First-principles data

compound, space group, functional, remark, result
MgBaO₂, "P4/mmm, tetragonal", DFT-LDA, -, elastic constant C44 51.45 GPa; Poisson's ratio (Hill average) 0.282; longitudinal speed of sound in a polycrystal 5.812 km/s; transverse speed of sound in a polycrystal 3.201 km/s; elastic Debye temperature 422.0 K
MgHgZnS3, P3m1, PET-OMAD-S+D3(BJ) (machine-learned potential), -, elastic constant C44 16.55 GPa; Poisson's ratio (Hill average) 0.369; longitudinal speed of sound in a polycrystal 4.313 km/s; transverse speed of sound in a polycrystal 1.965 km/s; elastic Debye temperature 236.8 K
Ru₅NbGe₄, "P4/mmm, tetragonal", PET-OMat-S (machine-learned potential), -, elastic constant C44 46.56 GPa; Poisson's ratio (Hill average) 0.351; longitudinal speed of sound in a polycrystal 5.416 km/s; transverse speed of sound in a polycrystal 2.595 km/s; elastic Debye temperature 357.2 K
SnInSb, "R3m, rhombohedral", PET-OMAD-S (machine-learned potential), -, elastic constant C44 22.78 GPa; Poisson's ratio (Hill average) 0.324; longitudinal speed of sound in a polycrystal 2.771 km/s; transverse speed of sound in a polycrystal 1.415 km/s; elastic Debye temperature 153.8 K
Ti₂Co₃Nb, "P4/mmm, tetragonal", MACE-MPA-0 (machine-learned potential), -, elastic constant C44 55.87 GPa; Poisson's ratio (Hill average) 0.380; longitudinal speed of sound in a polycrystal 5.648 km/s; transverse speed of sound in a polycrystal 2.488 km/s; elastic Debye temperature 350.6 K
YAgSe2, R-3m, SevenNet-0 (machine-learned potential), -, elastic constant C44 3.53 GPa; Poisson's ratio (Hill average) 0.427; longitudinal speed of sound in a polycrystal 3.407 km/s; transverse speed of sound in a polycrystal 1.215 km/s; elastic Debye temperature 141.7 K
MnCa₂S₃, "P-3m1, trigonal", MACE-MPA-0 (machine-learned potential), not the ground state, elastic constant C44 37.86 GPa; Poisson's ratio (Hill average) 0.267; longitudinal speed of sound in a polycrystal 6.111 km/s; transverse speed of sound in a polycrystal 3.444 km/s; elastic Debye temperature 410.7 K
Bi₂K₂RbCs₃, "P3m1, trigonal", PET-MAD-S 1.6 (machine-learned potential), -, elastic constant C44 5.80 GPa; Poisson's ratio (Hill average) 0.227; longitudinal speed of sound in a polycrystal 2.147 km/s; transverse speed of sound in a polycrystal 1.276 km/s; elastic Debye temperature 112.1 K
Bi₂MnO₆, "P-31m, trigonal", PET-OMat-S (machine-learned potential), not the ground state, elastic constant C44 38.50 GPa; Poisson's ratio (Hill average) 0.297; longitudinal speed of sound in a polycrystal 4.407 km/s; transverse speed of sound in a polycrystal 2.366 km/s; elastic Debye temperature 326.5 K
Bi₃Ba₆N₂, "I4/mmm, tetragonal", MACE-MPA-0 (machine-learned potential), -, elastic constant C44 11.31 GPa; Poisson's ratio (Hill average) 0.210; longitudinal speed of sound in a polycrystal 2.414 km/s; transverse speed of sound in a polycrystal 1.463 km/s; elastic Debye temperature 139.7 K
K4PdP2, R-3m, PET-OMat-S (machine-learned potential), -, elastic constant C44 5.57 GPa; Poisson's ratio (Hill average) 0.299; longitudinal speed of sound in a polycrystal 3.541 km/s; transverse speed of sound in a polycrystal 1.896 km/s; elastic Debye temperature 193.1 K
LaLi₂RbCl₆, "R-3, rhombohedral", SevenNet-l3i5 (machine-learned potential), -, elastic constant C44 4.46 GPa; Poisson's ratio (Hill average) 0.309; longitudinal speed of sound in a polycrystal 2.978 km/s; transverse speed of sound in a polycrystal 1.566 km/s; elastic Debye temperature 164.6 K
Ca₄S₃, "R-3m, rhombohedral", PET-OMat-S (machine-learned potential), -, elastic constant C44 24.99 GPa; Poisson's ratio (Hill average) 0.226; longitudinal speed of sound in a polycrystal 5.794 km/s; transverse speed of sound in a polycrystal 3.447 km/s; elastic Debye temperature 382.3 K
In₂B₂Al₃P₇, "R3m, rhombohedral", GFN1-xTB (tight binding), -, elastic constant C44 29.40 GPa; Poisson's ratio (Hill average) 0.340; Vickers hardness (empirical estimate) 4.577 GPa; longitudinal speed of sound in a polycrystal 6.220 km/s; transverse speed of sound in a polycrystal 3.062 km/s; elastic Debye temperature 376.2 K
Au2Cu2O3, I41/amd, MACE-MPA-0 (machine-learned potential), -, elastic constant C44 15.38 GPa; Poisson's ratio (Hill average) 0.413; longitudinal speed of sound in a polycrystal 3.441 km/s; transverse speed of sound in a polycrystal 1.322 km/s; elastic Debye temperature 187.0 K
Ru₃MoNbV, "P4mm, tetragonal", MACE-MPA-0 (machine-learned potential), -, elastic constant C44 55.24 GPa; Poisson's ratio (Hill average) 0.341; longitudinal speed of sound in a polycrystal 5.729 km/s; transverse speed of sound in a polycrystal 2.817 km/s; elastic Debye temperature 381.9 K
Fe4MnRuPt4Ni2, P4mm, PET-OMat-S (machine-learned potential), -, elastic constant C44 108.3 GPa; Poisson's ratio (Hill average) 0.285; longitudinal speed of sound in a polycrystal 4.605 km/s; transverse speed of sound in a polycrystal 2.526 km/s; elastic Debye temperature 352.8 K
Ni₉Fe₂Cr, "P4/mmm, tetragonal", MACE-MPA-0 (machine-learned potential), -, elastic constant C44 132.6 GPa; Poisson's ratio (Hill average) 0.280; longitudinal speed of sound in a polycrystal 6.377 km/s; transverse speed of sound in a polycrystal 3.524 km/s; elastic Debye temperature 522.4 K
CuSbSeTe, R-3m, PET-OMat-S+D3(BJ) (machine-learned potential), -, elastic constant C44 9.66 GPa; Poisson's ratio (Hill average) 0.344
SnAl₂SrO₆, "P-3m1, trigonal", MACE-MPA-0+D3(BJ) (machine-learned potential), -, elastic constant C44 91.19 GPa; Poisson's ratio (Hill average) 0.358
Hf3VFe4, P4/mmm, DFT (PBEsol), -, elastic constant C44 57.40 GPa; Poisson's ratio (Hill average) 0.335; longitudinal speed of sound in a polycrystal 4.887 km/s; transverse speed of sound in a polycrystal 2.434 km/s; elastic Debye temperature 337.2 K
GdCsTe₂, "P6₃/mmc, hexagonal", MACE-MPA-0 (machine-learned potential), -, elastic constant C44 15.68 GPa; Poisson's ratio (Hill average) 0.258; longitudinal speed of sound in a polycrystal 2.870 km/s; transverse speed of sound in a polycrystal 1.640 km/s; elastic Debye temperature 157.0 K
Pd₄Au, "I4/mmm, tetragonal", EAM (force field), -, elastic constant C44 63.27 GPa; Poisson's ratio (Hill average) 0.393; longitudinal speed of sound in a polycrystal 4.222 km/s; transverse speed of sound in a polycrystal 1.775 km/s; elastic Debye temperature 241.4 K
PbSr₄O₅, "I4, tetragonal", SevenNet-0 (machine-learned potential), -, elastic constant C44 39.92 GPa; Poisson's ratio (Hill average) 0.269; longitudinal speed of sound in a polycrystal 4.697 km/s; transverse speed of sound in a polycrystal 2.641 km/s; elastic Debye temperature 334.5 K
TlGeP, "P3m1, trigonal", PET-OMat-S (machine-learned potential), -, elastic constant C44 24.13 GPa; Poisson's ratio (Hill average) 0.256; longitudinal speed of sound in a polycrystal 3.623 km/s; transverse speed of sound in a polycrystal 2.074 km/s; elastic Debye temperature 228.3 K
Al₂In₂PbSrTe₈, "P422, tetragonal", PET-MAD-S 1.6 (machine-learned potential), -, elastic constant C44 13.36 GPa; Poisson's ratio (Hill average) 0.272; longitudinal speed of sound in a polycrystal 2.848 km/s; transverse speed of sound in a polycrystal 1.593 km/s; elastic Debye temperature 161.3 K
FeNi₂Pd₄Co, "P4mm, tetragonal", EAM (force field), -, elastic constant C44 84.65 GPa; Poisson's ratio (Hill average) 0.356; longitudinal speed of sound in a polycrystal 4.822 km/s; transverse speed of sound in a polycrystal 2.279 km/s; elastic Debye temperature 323.0 K
Cd₃Au₄Zr₂, "P-3m1, trigonal", PET-MAD-S 1.6 (machine-learned potential), -, elastic constant C44 18.38 GPa; Poisson's ratio (Hill average) 0.402; longitudinal speed of sound in a polycrystal 3.303 km/s; transverse speed of sound in a polycrystal 1.340 km/s; elastic Debye temperature 167.9 K
Ta₇Nb, "P4/mmm, tetragonal", MACE-MPA-0 (machine-learned potential), -, elastic constant C44 31.68 GPa; Poisson's ratio (Hill average) 0.422; longitudinal speed of sound in a polycrystal 3.935 km/s; transverse speed of sound in a polycrystal 1.449 km/s; elastic Debye temperature 185.8 K
CaCN₂, "P6₃/mmc, hexagonal", PET-MAD-S 1.6 (machine-learned potential), -, elastic constant C44 13.97 GPa; Poisson's ratio (Hill average) 0.335
CdMgSe₂, "P4/mmm, tetragonal", MACE-MPA-0 (machine-learned potential), -, elastic constant C44 29.18 GPa; Poisson's ratio (Hill average) 0.281; longitudinal speed of sound in a polycrystal 4.389 km/s; transverse speed of sound in a polycrystal 2.422 km/s; elastic Debye temperature 284.9 K
LaLuAsBi, "R3m, rhombohedral", MACE-MPA-0 (machine-learned potential), -, elastic constant C44 49.08 GPa; Poisson's ratio (Hill average) 0.263; longitudinal speed of sound in a polycrystal 3.554 km/s; transverse speed of sound in a polycrystal 2.016 km/s; elastic Debye temperature 215.8 K